Formula	Space group	System	Functional	Remark	Result
Mn2GeS4	Fd-3m	neutral missing S atom, simulation box of 28 atoms	DFT (LDA)	-	D(E) averaged from about 0.4 eV below to about 0.4 eV above EF 0.390 states/eV per atom; DOS spin polarization near EF 37.38 %
ZnMg4Sr	Pmma	neutral Sr-on-Mg antisite defect (next to 8 Mg, 2 Sr and 2 Zn), relative to the pure elements, supercell of 24 atoms	DFT-r2SCAN	-	defect formation enthalpy ΔHf 0.69 eV
ordered Sn0.2Si0.8	Imm2	Sb-on-Sn substitution, 1 of 10 replaced	DFT (LDA)	doubtful: it includes the strain energy of another functional's geometry	substitutional energy 0.52 eV
IrV2C	P63/mmc	-	PET-OMat-S (machine-learned potential)	-	elastic stiffness coefficient c44 116.9 GPa; isotropic Poisson ratio (VRH) 0.275; polycrystalline longitudinal sound velocity 6.399 km s⁻¹; transverse elastic wave velocity in the polycrystal 3.565 km s⁻¹; θD from elastic constants 522.0 K
VTeSe4	C2/m	Bi-on-Te substitution, 1 of 6 replaced	HSE03	-	M_tot per cell 6.459 μ_B; highest spin magnetic moment among all atomic sites 1.693 μ_B
AlNiPd4P	P4/mmm	-	DFT-r2SCAN	-	D(E) averaged from about 0.4 eV below to about 0.4 eV above EF 0.245 states/eV per atom
CdZnBaCs2S4	Cm	-	PET-OMat-S (machine-learned potential)	-	Voigt–Reuss–Hill shear modulus 9.85 GPa; isotropic Young's modulus in the Voigt–Reuss–Hill (VRH) scheme 24.97 GPa; maximum phonon frequency at Γ (simulation cell) 290.7 cm⁻¹; energy of mixing ΔE_mix (reference states: Cs2BaZn2S4 and Cs2BaCd2S4, both in space group C2/m) 8.484 meV per atom; isotropic Poisson ratio (VRH) 0.268; polycrystalline longitudinal sound velocity 2.777 km s⁻¹
Nb3Ru4In	R-3m	Zr substituting for Nb (8-fold site), 1 in 12	DFT (LDA)	doubtful: it includes the strain energy of another functional's geometry	substitutional energy -0.96 eV